First-principles data

In the lab, unstrained CdTe (F-43m) shows a band gap of 1.44 eV (298 K).
Q: What does HSE06 give for zinc-blende cadmium telluride (uniaxial [001] strain of -0.5%)?
A: The calculated smallest valence-to-conduction band gap at the same k-point is 1.154 eV.

Task: estimate the PBEsol result for sodium tetrachloroindate (NaInCl$_{4}$) in R$\bar{3}$m (P = 4.5 GPa).
Answer: volume per atom 21.3 Å³/atom

Q: What does PBEsol give for Bi1 Cs1 O8 Re2 in P$\bar{3}$m1 (-1.5% (0001) biaxial strain)?
A: The DOS near E$_{F}$ (about ±0.4 eV) is 0.447 states/eV per atom, the strain energy per atom is 1.553 meV/atom and the average in-plane stress (tensile positive) is -0.744 GPa.

Q: What does GFN1-xTB (tight binding) give for Au1 C6 in P6/mmm (P = 12 GPa)?
A: The volume per atom is 10.7 Å³/atom.

Q: What does PBE give for SrCaHfAlO6 in F-43m?
A: The volume per atom is 12.4 Å³/atom.

Q: What does PBE give for ordered AgGa$_{0.5}$Al$_{0.5}$O$_{2}$ in P$\bar{6}$m2 (-1.6% (10$\bar{1}$0) biaxial strain)?
A: The calculated smallest valence-to-conduction band gap at the same k-point is 2.095 eV.

Task: estimate the PBEsol result for Al2 B1 N3 in P3m1.
Answer: bulk modulus K 231 GPa

Task: estimate the PBE result for C1 Li1 in Immm (+3% (010) biaxial strain).
Answer: conduction-band effective mass 0.66 m_0

Task: estimate the LDA result for rock-salt vanadium carbide in Fm$\bar{3}$m (remark: without LO-TO splitting).
Answer: highest phonon wavenumber at q = 0 (without LO–TO splitting) 585 cm⁻¹

Q: What does PBE give for Y2GaAsN4 in P3m1 (at 3 GPa)?
A: The DOS near E$_{F}$ (about ±0.2 eV) is 0.076 states/eV per atom.

Task: estimate the PBEsol result for ordered AlP$_{0.2}$As$_{0.8}$ in R3m (+0.5% (0001) biaxial strain).
Answer: hole effective mass (harmonic mean over directions) 0.257 m_0, strain energy per atom 0.534 meV/atom and average in-plane stress (tensile positive) 0.806 GPa

Q: What does optB88-vdW give for Ba2TiNbO6 in P4/mmm (-1% biaxial strain in the (001) plane)?
A: The DOS near E$_{F}$ (about ±0.2 eV) is 0.211 states/eV per atom, the strain energy per atom is 3.437 meV/atom and the average in-plane stress (tensile positive) is -3.738 GPa.

Task: estimate the PET-OMat-S (machine-learned potential) result for Ge1 Pb1 V2 in Pmmm.
Answer: Voigt–Reuss–Hill shear modulus 40.53 GPa, Young's modulus E in the Hill approximation 108.4 GPa, ν$_{H}$ 0.337, v$_{L}$ (polycrystal) 4.254 km/s, polycrystalline shear wave velocity 2.110 km/s and θ$_{D}$ from elastic constants 272.0 K

Q: What does PW91 give for scandium aluminate (ScAlO$_{3}$) in C2/c?
A: The conduction-band effective mass is 2.62 m_0.

Q: What does revPBE give for Hf2SSeTe2 in P3m1?
A: The DOS near E$_{F}$ (about ±0.2 eV) is 0.184 states/eV per atom.

Q: What does r²SCAN+rVV10 give for an ultrathin sheet of Mo1 Nb1 S3 Se1 (ε = +1.5% along the shortest lattice translation, zero transverse strain)?
A: The DOS near E$_{F}$ (about ±0.2 eV) is 0.400 states/eV per atom.

Task: estimate the PBE result for Hg3S2Te in I-4m2.
Answer: softest optical mode frequency at q = 0 (negative if unstable) 16.20 cm⁻¹

Task: estimate the PBEsol result for half-Heusler TiNiSi (uniaxial [111] strain of +1.6%).
Answer: strain energy per atom 2.646 meV/atom and applied uniaxial stress (σ > 0 for tension) 4.201 GPa

Q: What does PBEsol give for F1 H2 Y1 in P4/mmm?
A: The E$_{f}$ is -1.51 eV per atom.

Task: estimate the PBE result for ordered Ge$_{0.5}$Si$_{0.5}$ZrO$_{4}$ in Cmmm (ordered, space group Cmm2, 80% unlike pairs).
Answer: total energy with respect to the Cmm2 configuration with 60% unlike-atom pairs 7.197 meV/atom

Task: estimate the optB88-vdW result for zircon-type hafnium silicate (uniaxial [100] strain of +2.4%).
Answer: hole effective mass (harmonic mean over directions) 2.268 m_0

Experimentally, SiC (cubic, F-43m) has a smallest direct gap of 6.0 eV (300 K).
Q: What does GFN1-xTB (tight binding) give for SiC in P63/mmc?
A: The calculated smallest valence-to-conduction band gap at the same k-point is 2.188 eV.

Task: estimate the PBEsol result for Ca3 O5 Ti1 in I4/mcm.
Answer: E$_{f}$ -2.99 eV per atom

Q: What does MACE-MPA-0 (machine-learned potential) give for Co2 Ir1 Si6 in P$\bar{3}$m1?
A: The bulk modulus K is 180 GPa.

Q: What does PBE give for Ag2 Co1 Sb1 in Fm$\bar{3}$m (remark: not the ground state)?
A: The volume per atom is 18.1 Å³/atom.

Q: What does optB88-vdW give for niobium disulfide (NbS$_{2}$) in P$\bar{3}$m1 (+1% (0001) biaxial strain)?
A: The DOS near E$_{F}$ (about ±0.2 eV) is 0.668 states/eV per atom, the average Fermi velocity is 4.064 10⁵ m/s, the strain energy per atom is 2.465 meV/atom and the average in-plane stress (tensile positive) is 1.780 GPa.

Task: estimate the LDA result for Sn2S3Se in P3m1 (remark: doubtful: it includes the strain energy of another functional's geometry).
Answer: E$_{f}$ -0.46 eV per atom

Task: estimate the SevenNet-l3i5 (machine-learned potential) result for Cd1 Hg2 Se1 Te2 in I$\bar{4}$m2.
Answer: volume per atom 34.7 Å³/atom

Task: estimate the PBEsol result for TlPO3 in P-421c (+1% uniaxial strain along [001]).
Answer: conduction-band effective mass 0.56 m_0

Task: estimate the mBJ result for HfTiSiGeO8 in I-4m2.
Answer: calculated smallest valence-to-conduction band gap at the same k-point 3.704 eV

Q: What does PBE+D3 give for bismuth disulfide (BiS$_{2}$) in C2/m (+1% (001) biaxial strain)?
A: The volume per atom is 24.9 Å³/atom.

Q: What does RPBE give for N5 Ta1 Ti3 Zr1 in I4mm?
A: The DOS near E$_{F}$ (about ±0.2 eV) is 0.400 states/eV per atom.